Computed values

Calculations on the (221) surface of B2 ZrCo [Pm-3m] with DFT-r2SCAN yield a work function of 3.41 eV.